Formula, Symmetry, System, Theory, Remark, Result
ordered Cd0.8Zn0.2Se, "R3m, rhombohedral", H_i center, DD-RSH-CAM, -, transition level (+1/-1) above Ev 1.84 eV; transition level (+1/-1) below Ec 0.24 eV
Nb3VS6, P6322, -, r2SCAN, -, magnetization M 0.00 μB per atom
Bi2TeS2, "R3m, rhombohedral", "V_S center, 3a position with (x, y, z) = (0, 0, 0.83)", r2SCAN+rVV10 with HSE06 band edges, further charges may be stable, transition level (+2/0) above Ev 0.95 eV; transition level (+2/0) below Ec 0.20 eV
Ba2As2S5 (210) surface, "Pca21, orthorhombic", "outermost layer Ba (out of Ba4S2), subsurface S, S (out of AsS3), a half-occupied layer of S, AsS2 (out of AsS3), AsS2, Ba3S2 (out of Ba4S2) and As, from the bulk band edges", r2SCAN+rVV10, -, ionisation energy 4.75 eV
TiGeO4, P21/c, "Ti vacancy, in the growth that favours it most", r2SCAN with HSE06 band edges, -, ΔHf (EF = E_VBM + Eg/2) 4.70 eV
beta-TiFeH (100) surface, "Pmma, orthorhombic", "outermost layer TiFe, subsurface H", r2SCAN, -, WF 4.47 eV
CdIn2SiAs4 (110) surface, "I-42m, tetragonal", "outermost layer CdSiAs2, subsurface As, from the bulk band edges", r2SCAN+rVV10, -, EA 4.67 eV
zinc-blende GaAs, F-43m, In on Ga's site next to S on As's site, HSE06, -, total magnetic moment in charge state +1 0 μ_B